DFT-LDA run on TiPdNi2Si4 (Pm, no. 6), (001) biaxial strain, ε = -3% (remark: doubtful) finished: longest Ti bond length in the first coordination shell = 2.925 Å